| compound | case | functional | remark | ⁷¹Ga quadrupole coupling C_Q (eQV_zz/h) [MHz] |
|---|---|---|---|---|
| amorphous In-Ga-O with In:Ga = 3:1 | Ga atom (bonded to 4 O at 1.81 to 1.86 Å) (the 3rd highest in coupling of 3 such), defect-free, quenched sample 7 | LAK on r²SCAN geometries | such values missed their lab check; a learned potential made the glass | -11.8 |